First-principles data

crystal & system & theory & remark & Hirshfeld charge on the Rh in the product [e] \\
\hline
the gas-phase oxidative addition Rh(C2H4)(acac) + CH4 → RhH(C2H4)(acac)(CH3) & acac: acetylacetonate & ωB97X-D3(BJ) & - & 0.39 \\
gas-phase oxidative addition Rh(MeCp) + GeH4 → RhH(GeH3)(MeCp) & - & ωB97X-D3(BJ) & a species has a lower, rearranged form; a species has a lower isomer & 0.24 \\